Relaxed structures from a DFT study of Ni3Al (Pm-3m); L12 structure, in tension along [111]

They can include metastable forms, forms that only their symmetry keeps from distorting, and reference structures, such as a clean host or a free molecule. Many lattices were held, and may come from another functional.

The crystal (Ni3Al, net moment 0.7 μB), relaxed in PBEsol with its tensile strain held at 1% and its other strains free:
{"group": "R-3m", "cell": {"a": 4.97, "c": 6.162}, "sites": [["Al", "3a", 0, 0, 0], ["Ni", "9e", 0, 0.5, 0]]}

The crystal (Ni3Al, net moment 0.7 μB), relaxed in PBEsol with its tensile strain held at 2.5% and its other strains free:
{"group": "R-3m", "cell": {"a": 4.956, "c": 6.253}, "sites": [["Al", "3a", 0, 0, 0], ["Ni", "9e", 0, 0.5, 0]]}

The crystal (Ni3Al, net moment 0.7 μB), relaxed in PBEsol with its tensile strain held at 5% and its other strains free:
{"group": "R-3m", "cell": {"a": 4.936, "c": 6.406}, "sites": [["Al", "3a", 0, 0, 0], ["Ni", "9e", 0, 0.5, 0]]}

The crystal (Ni3Al, net moment 0.7 μB), relaxed in PBEsol with its tensile strain held at 7.5% and its other strains free:
{"group": "R-3m", "cell": {"a": 4.918, "c": 6.558}, "sites": [["Al", "3a", 0, 0, 0], ["Ni", "9e", 0, 0.5, 0]]}

The crystal (Ni3Al, net moment 0.6 μB), relaxed in PBEsol with its tensile strain held at 10% and its other strains free:
{"group": "R-3m", "cell": {"a": 4.902, "c": 6.711}, "sites": [["Al", "3a", 0, 0, 0], ["Ni", "9e", 0, 0.5, 0]]}

The crystal (Ni3Al, net moment 0.6 μB), relaxed in PBEsol with its tensile strain held at 12.5% and its other strains free:
{"group": "R-3m", "cell": {"a": 4.89, "c": 6.863}, "sites": [["Al", "3a", 0, 0, 0], ["Ni", "9e", 0, 0.5, 0]]}

The crystal (Ni3Al, net moment 0.5 μB), relaxed in PBEsol with its tensile strain held at 15% and its other strains free:
{"group": "R-3m", "cell": {"a": 4.878, "c": 7.016}, "sites": [["Al", "3a", 0, 0, 0], ["Ni", "9e", 0, 0.5, 0]]}

The crystal (Ni3Al, net moment 0.5 μB), relaxed in PBEsol with its tensile strain held at 17.5% and its other strains free:
{"group": "R-3m", "cell": {"a": 4.866, "c": 7.168}, "sites": [["Al", "3a", 0, 0, 0], ["Ni", "9e", 0, 0.5, 0]]}

The crystal (Ni3Al, net moment 0.5 μB), relaxed in PBEsol with its tensile strain held at 20% and its other strains free:
{"group": "R-3m", "cell": {"a": 4.858, "c": 7.321}, "sites": [["Al", "3a", 0, 0, 0], ["Ni", "9e", 0, 0.5, 0]]}

The crystal (Ni3Al, net moment 0.5 μB), relaxed in PBEsol with its tensile strain held at 22.5% and its other strains free:
{"group": "R-3m", "cell": {"a": 4.849, "c": 7.473}, "sites": [["Al", "3a", 0, 0, 0], ["Ni", "9e", 0, 0.5, 0]]}

The crystal (Ni3Al, net moment 0.5 μB), relaxed in PBEsol with its tensile strain held at 27.5% and its other strains free:
{"group": "R-3m", "cell": {"a": 4.838, "c": 7.778}, "sites": [["Al", "3a", 0, 0, 0], ["Ni", "9e", 0, 0.5, 0]]}

The crystal (Ni3Al, net moment 0.6 μB), relaxed in PBEsol with its tensile strain held at 30% and its other strains free:
{"group": "R-3m", "cell": {"a": 4.83, "c": 7.931}, "sites": [["Al", "3a", 0, 0, 0], ["Ni", "9e", 0, 0.5, 0]]}

The crystal (Ni3Al, net moment 0.5 μB), relaxed in PBEsol with its tensile strain held at 25% and its other strains free:
{"group": "R-3m", "cell": {"a": 4.844, "c": 7.626}, "sites": [["Al", "3a", 0, 0, 0], ["Ni", "9e", 0, 0.5, 0]]}

The crystal (Ni3Al, net moment 0.9 μB), relaxed in r2SCAN with its tensile strain held at 1% and its other strains free:
{"group": "R-3m", "cell": {"a": 4.974, "c": 6.164}, "sites": [["Al", "3a", 0, 0, 0], ["Ni", "9e", 0, 0.5, 0]]}

The crystal (Ni3Al, net moment 0.9 μB), relaxed in r2SCAN with its tensile strain held at 2.5% and its other strains free:
{"group": "R-3m", "cell": {"a": 4.961, "c": 6.256}, "sites": [["Al", "3a", 0, 0, 0], ["Ni", "9e", 0, 0.5, 0]]}

The crystal (Ni3Al, net moment 0.9 μB), relaxed in r2SCAN with its tensile strain held at 5% and its other strains free:
{"group": "R-3m", "cell": {"a": 4.944, "c": 6.408}, "sites": [["Al", "3a", 0, 0, 0], ["Ni", "9e", 0, 0.5, 0]]}

The crystal (Ni3Al, net moment 0.9 μB), relaxed in r2SCAN with its tensile strain held at 7.5% and its other strains free:
{"group": "R-3m", "cell": {"a": 4.927, "c": 6.561}, "sites": [["Al", "3a", 0, 0, 0], ["Ni", "9e", 0, 0.5, 0]]}

The crystal (Ni3Al, net moment 0.9 μB), relaxed in r2SCAN with its tensile strain held at 10% and its other strains free:
{"group": "R-3m", "cell": {"a": 4.912, "c": 6.713}, "sites": [["Al", "3a", 0, 0, 0], ["Ni", "9e", 0, 0.5, 0]]}

The crystal (Ni3Al, net moment 0.9 μB), relaxed in r2SCAN with its tensile strain held at 12.5% and its other strains free:
{"group": "R-3m", "cell": {"a": 4.898, "c": 6.866}, "sites": [["Al", "3a", 0, 0, 0], ["Ni", "9e", 0, 0.5, 0]]}

The crystal (Ni3Al, net moment 0.9 μB), relaxed in r2SCAN with its tensile strain held at 15% and its other strains free:
{"group": "R-3m", "cell": {"a": 4.89, "c": 7.019}, "sites": [["Al", "3a", 0, 0, 0], ["Ni", "9e", 0, 0.5, 0]]}

The crystal (Ni3Al, net moment 1 μB), relaxed in r2SCAN with its tensile strain held at 17.5% and its other strains free:
{"group": "R-3m", "cell": {"a": 4.88, "c": 7.171}, "sites": [["Al", "3a", 0, 0, 0], ["Ni", "9e", 0, 0.5, 0]]}

The crystal (Ni3Al, net moment 1.1 μB), relaxed in r2SCAN with its tensile strain held at 20% and its other strains free:
{"group": "R-3m", "cell": {"a": 4.872, "c": 7.324}, "sites": [["Al", "3a", 0, 0, 0], ["Ni", "9e", 0, 0.5, 0]]}

The crystal (Ni3Al, net moment 1.2 μB), relaxed in r2SCAN with its tensile strain held at 25% and its other strains free:
{"group": "R-3m", "cell": {"a": 4.859, "c": 7.629}, "sites": [["Al", "3a", 0, 0, 0], ["Ni", "9e", 0, 0.5, 0]]}

The crystal (Ni3Al, net moment 1.3 μB), relaxed in r2SCAN with its tensile strain held at 27.5% and its other strains free:
{"group": "R-3m", "cell": {"a": 4.85, "c": 7.782}, "sites": [["Al", "3a", 0, 0, 0], ["Ni", "9e", 0, 0.5, 0]]}

The crystal (Ni3Al, net moment 1.1 μB), relaxed in r2SCAN with its tensile strain held at 22.5% and its other strains free:
{"group": "R-3m", "cell": {"a": 4.864, "c": 7.476}, "sites": [["Al", "3a", 0, 0, 0], ["Ni", "9e", 0, 0.5, 0]]}

The crystal (Ni3Al, net moment 0.8 μB), relaxed in RPBE with its tensile strain held at 1% and its other strains free:
{"group": "R-3m", "cell": {"a": 5.079, "c": 6.295}, "sites": [["Al", "3a", 0, 0, 0], ["Ni", "9e", 0, 0.5, 0]]}

The crystal (Ni3Al, net moment 0.8 μB), relaxed in RPBE with its tensile strain held at 2.5% and its other strains free:
{"group": "R-3m", "cell": {"a": 5.066, "c": 6.388}, "sites": [["Al", "3a", 0, 0, 0], ["Ni", "9e", 0, 0.5, 0]]}

The crystal (Ni3Al, net moment 0.8 μB), relaxed in RPBE with its tensile strain held at 5% and its other strains free:
{"group": "R-3m", "cell": {"a": 5.046, "c": 6.544}, "sites": [["Al", "3a", 0, 0, 0], ["Ni", "9e", 0, 0.5, 0]]}

The crystal (Ni3Al, net moment 0.8 μB), relaxed in RPBE with its tensile strain held at 7.5% and its other strains free:
{"group": "R-3m", "cell": {"a": 5.029, "c": 6.7}, "sites": [["Al", "3a", 0, 0, 0], ["Ni", "9e", 0, 0.5, 0]]}

The crystal (Ni3Al, net moment 0.8 μB), relaxed in RPBE with its tensile strain held at 10% and its other strains free:
{"group": "R-3m", "cell": {"a": 5.015, "c": 6.856}, "sites": [["Al", "3a", 0, 0, 0], ["Ni", "9e", 0, 0.5, 0]]}

The crystal (Ni3Al, net moment 0.7 μB), relaxed in RPBE with its tensile strain held at 12.5% and its other strains free:
{"group": "R-3m", "cell": {"a": 5.002, "c": 7.011}, "sites": [["Al", "3a", 0, 0, 0], ["Ni", "9e", 0, 0.5, 0]]}

The crystal (Ni3Al, net moment 0.7 μB), relaxed in RPBE with its tensile strain held at 15% and its other strains free:
{"group": "R-3m", "cell": {"a": 4.99, "c": 7.167}, "sites": [["Al", "3a", 0, 0, 0], ["Ni", "9e", 0, 0.5, 0]]}

The crystal (Ni3Al, net moment 0.7 μB), relaxed in RPBE with its tensile strain held at 17.5% and its other strains free:
{"group": "R-3m", "cell": {"a": 4.98, "c": 7.323}, "sites": [["Al", "3a", 0, 0, 0], ["Ni", "9e", 0, 0.5, 0]]}

The crystal (Ni3Al, net moment 0.7 μB), relaxed in RPBE with its tensile strain held at 20% and its other strains free:
{"group": "R-3m", "cell": {"a": 4.971, "c": 7.479}, "sites": [["Al", "3a", 0, 0, 0], ["Ni", "9e", 0, 0.5, 0]]}

The crystal (Ni3Al, net moment 0.7 μB), relaxed in RPBE with its tensile strain held at 22.5% and its other strains free:
{"group": "R-3m", "cell": {"a": 4.961, "c": 7.635}, "sites": [["Al", "3a", 0, 0, 0], ["Ni", "9e", 0, 0.5, 0]]}

The crystal (Ni3Al, net moment 0.7 μB), relaxed in RPBE with its tensile strain held at 27.5% and its other strains free:
{"group": "R-3m", "cell": {"a": 4.948, "c": 7.946}, "sites": [["Al", "3a", 0, 0, 0], ["Ni", "9e", 0, 0.5, 0]]}

The crystal (Ni3Al, net moment 0.8 μB), relaxed in RPBE with its tensile strain held at 30% and its other strains free:
{"group": "R-3m", "cell": {"a": 4.942, "c": 8.102}, "sites": [["Al", "3a", 0, 0, 0], ["Ni", "9e", 0, 0.5, 0]]}

The crystal (Ni3Al, net moment 0.7 μB), relaxed in RPBE with its tensile strain held at 25% and its other strains free:
{"group": "R-3m", "cell": {"a": 4.955, "c": 7.79}, "sites": [["Al", "3a", 0, 0, 0], ["Ni", "9e", 0, 0.5, 0]]}
